- ZrWN2 (zirconium tungsten nitride) [P-6m2], hydrogen dopant on a nitrogen site (H(N)) (next to 2 W and 3 Zr), 1 out of 16: optB88-vdW near-Fermi-level density of states (DOS, window half-width ≈ 0.4 eV) 0.362 states/eV per atom
- LaAuSi (lanthanum gold silicide) [P-6m2], strontium dopant on a lanthanum site (Sr(La)), 1 out of 8: DFT-r2SCAN near-Fermi-level density of states (DOS, window half-width ≈ 0.4 eV) 0.550 states/eV per atom
- FeAl5 [P21/m], neutral Al vacancy (site 3 of 4), 36-atom cell: DFT-r2SCAN near-Fermi-level density of states (DOS, window half-width ≈ 0.4 eV) 0.360 states/eV per atom
- Ca2IrZn6 [P-3m1], (0001) surface, 6.0 Å film: DFT-r2SCAN work function φ 4.14 eV
- Zr5Ru intermetallic [C2/m], hafnium dopant on a zirconium site (Hf(Zr)) (13-fold site), 1 out of 30: rev-vdW-DF2 (remark: doubtful: it includes the strain energy of another functional's geometry) ΔE_sub -0.02 eV
- NbAu2 intermetallic [P6/mmm], (10-10) slab, 8.0-Å-thick slab: DFT-HSE06 near-Fermi-level density of states (DOS, window half-width ≈ 0.2 eV) 0.550 states/eV per atom
- BeHg3Te4 (beryllium mercury telluride) [P-43m]: DFT-HSE06 computed widest band gap in the vicinity of the Fermi level 0.844 eV, computed HOMO-LUMO energy gap ΔEHL 0.844 eV
- Bi2O2Se [I4/mmm]: DFT-HSE06 computed widest band gap in the vicinity of the Fermi level 1.132 eV, computed HOMO-LUMO energy gap ΔEHL 1.132 eV
- A15 PtV3, tungsten dopant on a vanadium site (W(V)), 1 out of 24: r²SCAN+SOC near-Fermi-level density of states (DOS, window half-width ≈ 0.4 eV) 1.137 states/eV per atom
- In5GaAs3Sb3 [Cm], neutral Ga interstitial, 36-atom cell, from the pure elements: MACE-MPA-0 (machine-learned potential) defect formation energy 0.93 eV
- Mg4In3Ga2 [C2/m], neutral In vacancy (next to 3 Ga, 2 In and 7 Mg), 36-atom cell, from the pure elements: DFT-r2SCAN defect formation energy 0.70 eV
- GdVO4 [I41/amd]: DFT-HSE06 net magnetization 1.17 Bohr magnetons per atom
- LiMgPdSn-type CoFeSnTi(110) slab, 8.5-Å-thick slab: DFT-PBEsol (remark: doubtful) net magnetization 0.01 Bohr magnetons per atom
- Pb2AlBiO6 (lead aluminum bismuth oxide) [Fm-3m]: SevenNet-l3i5 (machine-learned potential) enthalpy of formation -1.39 eV atom⁻¹
- Sr3CaO4 [Pm-3m]: SCAN+rVV10 electron band mass 0.52 m₀
- BBaF5 [Pmn21], germanium dopant on a boron site (Ge(B)), 1 out of 4: PBEsol0 total spin magnetic moment of the cell 1 μB, largest atomic spin magnetic moment 0.398 μB
- BaPdNiZn [R3m]: DFT-PBEsol enthalpy of formation -0.32 eV atom⁻¹
- Ca3N2 (calcium nitride) [P-3m1], (11-20) slab, 9.6-Å-thick slab: HSEsol (remark: doubtful: it includes the strain energy of another functional's geometry) surface energy 1.09 J/m^2
- W2B [I4/mcm], Fe substituting for W, 6.25% Fe: DFT-r2SCAN lattice constant a 5.546 Å, length of lattice vector c 4.725 Å, ⟨d⟩ from the doped site to its 15 NNs 2.730 Å, change in average atomic volume -1.246 %
- Ti4IrAu intermetallic [P4/mmm]: HSEsol computed E_gap 0.00 eV
- Hf5ZrS2Se10 [P1]: r²SCAN+D3(BJ) V/N 24.7 Å³ per atom
- AlB2-type B2Mg [P6/mmm], rhenium dopant on a magnesium site (Re(Mg)), 1 out of 24: DFT-HSE06 near-Fermi-level density of states (DOS, window half-width ≈ 0.4 eV) 0.169 states/eV per atom
- CdHgSSe2Zn [P1]: DFT-HSE06 polycrystalline shear modulus in the Voigt-Reuss-Hill approximation 20.67 GPa, VRH Young's modulus 55.31 GPa, mixing enthalpy with respect to Cm HgZn2SSe2 and Cm HgCd2SSe2 0.439 meV atom⁻¹, Poisson's ratio (Voigt–Reuss–Hill average) 0.338, polycrystalline longitudinal elastic wave velocity vl 3.728 km/s, polycrystalline transverse sound velocity 1.844 km/s
- Cd4FeOSe4(100) slab [I-4], 9.1-Å-thick slab: r²SCAN+rVV10 (remark: doubtful: it includes the strain energy of another functional's geometry) surface energy 0.74 J/m^2
- Ga2Al3 intermetallic [R-3m], (10-11) slab, 10.0-Å-thick slab: vdW-DF-C09 near-Fermi-level density of states (DOS, window half-width ≈ 0.2 eV) 0.410 states/eV per atom
- Ba5Ca [P-62m], (10-10) surface, 12.8 Å film: DFT-HSE06 (remark: doubtful: it includes the strain energy of another functional's geometry) surface energy 0.33 J/m^2
- RbCdIrCl6 (rubidium cadmium iridium chloride) [P312], (11-20) slab, 9.8-Å-thick slab: DFT-PBEsol electron affinity (EA) 5.27 eV
- Zr2CoNiSi2 [Pmc21]: DFT-r2SCAN mass density 6.690 g/cm^3, average distance from each atom to its closest neighbor 2.461 Å, lattice constant a 3.802 Å, b-axis length 7.190 Å, length of lattice vector c 6.470 Å, mean Co–neighbor distance (4 nearest neighbors) 2.368 Å
- MgSe2TeZn2(010) slab [Cm], 6.2-Å-thick slab: DFT-PBEsol surface energy 0.42 J/m^2
- CaMg2S3 [Immm], (010) surface, 10.8 Å film: DFT-HSE06 computed minimum direct energy gap 4.149 eV
- barite-type ClO4Tl(010) slab, 8.6-Å-thick slab: r²SCAN+rVV10 surface energy 0.25 J/m^2
- orthorhombic NiGe [Pnma], (010) surface, 5.1 Å film: vdW-DF-cx work function φ 4.36 eV